Q: What does optB88-vdW//rev-vdW-DF2 give for the reaction Ir(C2H4)2(acac)* → Ir(C2H4)(acac)* + C2H4* on Ir(111) precovered with 2.5 acac per nm² (1.61 nm² cell, acac: acetylacetonate) (remark: the same calculation in rev-vdW-DF2 missed its lab check on clean surfaces' barriers; the barrier may be far too high, as the path may not begin at the reactant's lowest pose; it binds differently on the clean surface; the clean surface's value is doubtful)?
A: The transition-state energy relative to that on the clean surface, both referenced to the gas phase is 2.49 eV.

Task: estimate the HSE result for H interstitial near the Si2N2O–Si(001) interface (1.3 Å into the Si from interface 2, bonded to 2 Si at charge +1, bonded to 1 Si at charge -1) (remark: one site in one model).
Answer: total spin moment in charge state +1 0.00 Bohr magnetons, minimum bond length at the H atom (H–Si bond), charge state +1 1.584 angstrom and net atomic charge on the H atom from IAO population analysis, charge state +1 -0.16 e